{"compound": "Ta", "space_group": "Im-3m", "system": "Sc_Ta at the 1/2⟨111⟩ edge dislocation, 1/2⟨111⟩(110) slip system, dislocation line along ⟨112⟩, one defect every 8.0 Å along the dislocation", "method": "r2SCAN on PBEsol geometries", "remark": "this method missed its lab check", "segregation energy to the dislocation, sign chosen so that positive means attraction [eV]": 0.67}
{"compound": "Si", "space_group": "Fd-3m", "system": "substitutional Mg on the Si site at a perfect 60° dislocation, Burgers vector 1/2⟨110⟩, line along ⟨110⟩, glide plane (111), core structure: glide set, with a 5/7 ring and its core atoms paired along the line, one defect per 15.4 Å of line", "method": "DFT (r2SCAN)", "remark": "this method missed its lab check; the clean dislocation would itself be charged", "E_b to the dislocation (E_b > 0 attractive), E_F at midgap, q_core = 0, q_bulk = -1 [eV]": 1.74}
{"compound": "GaN", "space_group": "P63mc", "system": "As on N's site at the perfect basal screw dislocation, Burgers vector 1/3⟨11-20⟩, line along ⟨11-20⟩, core structure: shuffle set, in the middle of a six-membered ring, one defect per 12.7 Å of line", "method": "HSE06 on r2SCAN geometries", "remark": "the same calculation in r2SCAN missed its lab check in Si", "dislocation binding energy for a Fermi level 0.16 eV above the valence band maximum, positive if attractive [eV]": 3.33, "dislocation binding energy for a Fermi level 2.98 eV above the valence band maximum, positive if attractive [eV]": 1.35}
{"compound": "CSi", "space_group": "P63mc", "system": "silicon on the carbon sublattice at the C core of a basal 30° Shockley partial, 4H polytype, Burgers vector 1/3⟨1-100⟩, line along ⟨11-20⟩, glide plane (0001), core structure: glide set, with its core atoms paired along the line, one defect per 12.3 Å of line", "method": "DFT (r2SCAN)", "remark": "this method missed its lab check in Si", "dislocation binding energy for a Fermi level 0.44 eV above the valence band maximum, positive if attractive [eV]": 2.40, "dislocation binding energy for a Fermi level 1.85 eV above the valence band maximum, positive if attractive [eV]": 2.56}
{"compound": "gallium arsenide (GaAs)", "space_group": "F-43m", "system": "gallium vacancy in the gallium core of the Lomer dislocation, Burgers vector 1/2⟨110⟩, line along ⟨110⟩, glide plane (001), core structure: 5/7 ring, one defect per 16.0 Å of line", "method": "dielectric-dependent r2SCAN hybrid on r2SCAN geometries", "remark": "the same calculation in r2SCAN missed its lab check in Si; may be much too strong, as the cell's other dislocations add to the shear; includes the potential of a charged line, which depends on the cell; the crystal between the cell's cores is strongly sheared; a neighbour fills the vacancy at the core or in the bulk", "binding energy to the dislocation, positive if they attract, Fermi level 47% of the way up the gap, charge +3 at the core and -2 in the bulk [eV]": 1.13}
{"compound": "InP", "space_group": "F-43m", "system": "Fe on In's site at the In core of the 90° Shockley partial, Burgers vector 1/6⟨112⟩, line along ⟨110⟩, glide plane (111), core structure: glide set, with the double-period reconstruction, one defect per 16.7 Å of line", "method": "DFT (r2SCAN)", "remark": "this method missed its lab check in Si", "defect–dislocation binding energy for q = 0, positive for attraction [eV]": 0.21}
{"compound": "AlAs", "space_group": "F-43m", "system": "Cu on Al's site at the Al core of the 90° Shockley partial, Burgers vector 1/6⟨112⟩, line along ⟨110⟩, glide plane (111), core structure: glide set, with the double-period reconstruction, one defect per 16.1 Å of line", "method": "HSE06 on r2SCAN geometries", "remark": "the same calculation in r2SCAN missed its lab check in Si; includes the potential of a charged line, which depends on the cell", "dislocation binding energy for a Fermi level 0.94 eV above the valence band maximum, positive if attractive [eV]": 2.23, "dislocation binding energy for a Fermi level 1.68 eV above the valence band maximum, positive if attractive [eV]": 0.39}
{"compound": "aluminum nitride (AlN)", "space_group": "P63mc", "system": "Ti_Al at an a-type edge threading dislocation, Burgers vector 1/3⟨11-20⟩, line along [0001], glide plane (1-100), core structure: 4 ring, one defect per 10.0 Å of line", "method": "HSE06 on r2SCAN geometries", "remark": "the same calculation in r2SCAN missed its lab check in Si; the clean core has a lower form, which was corrected for", "dislocation binding energy for a Fermi level 0.5 eV above the valence band maximum, positive if attractive [eV]": 0.96, "dislocation binding energy for a Fermi level 3.72 eV above the valence band maximum, positive if attractive [eV]": 2.00}
{"compound": "GaP", "space_group": "F-43m", "system": "interstitial Li at the perfect screw dislocation, Burgers vector 1/2⟨110⟩, line along ⟨110⟩, core structure: glide set, reconstructed with a double period, one defect per 15.4 Å of line", "method": "DFT (r2SCAN)", "remark": "this method missed its lab check in Si", "E_b to the dislocation (E_b > 0 attractive), E_F at midgap, q_core = -1, q_bulk = +1 [eV]": 0.85, "defect–dislocation binding energy for q = +1, positive for attraction [eV]": 0.53}
{"compound": "GaSb", "space_group": "F-43m", "system": "interstitial O at the Ga core of the 90° Shockley partial, Burgers vector 1/6⟨112⟩, line along ⟨110⟩, glide plane (111), core structure: glide set, with the double-period reconstruction, one defect per 17.3 Å of line", "method": "DFT (r2SCAN)", "remark": "this method missed its lab check in Si", "dislocation binding energy for a Fermi level 0.07 eV above the valence band maximum, positive if attractive [eV]": 1.06, "dislocation binding energy for a Fermi level 0.37 eV above the valence band maximum, positive if attractive [eV]": 1.06}
{"compound": "Nb", "space_group": "Im-3m", "system": "Mo on Nb's site at the 1/2⟨111⟩ edge dislocation, Burgers vector 1/2⟨111⟩, line along ⟨112⟩, glide plane (110), one defect per 8.0 Å of line", "method": "r2SCAN on PBEsol geometries", "remark": "this method missed its lab check in other metals; only the best place tried, as it's hardly bound or is repelled", "segregation energy to the dislocation, sign chosen so that positive means attraction [eV]": 0.00}
{"compound": "C", "space_group": "Fd-3m", "system": "S_C at the 90° Shockley partial, Burgers vector 1/6⟨112⟩, line along ⟨110⟩, glide plane (111), core structure: glide set, with the double-period reconstruction, one defect per 10.1 Å of line", "method": "DFT (r2SCAN)", "remark": "this method missed its lab check in Si", "E_b to the dislocation (E_b > 0 attractive), E_F at midgap, q_core = 0, q_bulk = +1 [eV]": 4.24, "defect–dislocation binding energy for q = +2, positive for attraction [eV]": 1.76, "defect–dislocation binding energy for q = +1, positive for attraction [eV]": 3.24, "defect–dislocation binding energy for q = 0, positive for attraction [eV]": 5.23, "defect–dislocation binding energy for q = -1, positive for attraction [eV]": 6.18}
{"compound": "BAs", "space_group": "F-43m", "system": "interstitial O at the B core of the 30° Shockley partial, Burgers vector 1/6⟨112⟩, line along ⟨110⟩, glide plane (111), core structure: glide set, with its core atoms paired along the line, one defect per 13.5 Å of line", "method": "HSE06 on r2SCAN geometries", "remark": "the same calculation in r2SCAN missed its lab check in Si", "defect–dislocation binding energy for q = 0, positive for attraction [eV]": 2.22}
{"compound": "Pd", "space_group": "Fm-3m", "system": "Sc_Pd at the 1/2⟨110⟩ edge dislocation, 1/2⟨110⟩(111) slip system, dislocation line along ⟨112⟩, one defect every 9.5 Å along the dislocation", "method": "RPBE on PBEsol geometries", "remark": "the same calculation in r2SCAN missed its lab check in other metals", "segregation energy to the dislocation, sign chosen so that positive means attraction [eV]": 0.15}
{"compound": "Ge", "space_group": "Fd-3m", "system": "W on Ge's site at the 30° Shockley partial, Burgers vector 1/6⟨112⟩, line along ⟨110⟩, glide plane (111), core structure: glide set, with its core atoms paired along the line, one defect per 16.1 Å of line", "method": "DFT (r2SCAN)", "remark": "this method missed its lab check in Si", "dislocation binding energy for a Fermi level 0.09 eV above the valence band maximum, positive if attractive [eV]": 0.26, "dislocation binding energy for a Fermi level 0.23 eV above the valence band maximum, positive if attractive [eV]": 0.26}
{"compound": "zinc sulfide (ZnS)", "space_group": "F-43m", "system": "interstitial Ag at the full screw dislocation core, Burgers vector 1/2⟨110⟩, line along ⟨110⟩, core structure: shuffle set, in the middle of a six-membered ring, one defect per 15.2 Å of line", "method": "DFT (r2SCAN)", "remark": "this method missed its lab check in Si; the core shifts or is rebuilt, so it depends on the defects' spacing", "dislocation binding energy for a Fermi level 0.12 eV above the valence band maximum, positive if attractive [eV]": 1.34, "dislocation binding energy for a Fermi level 2.52 eV above the valence band maximum, positive if attractive [eV]": 2.18}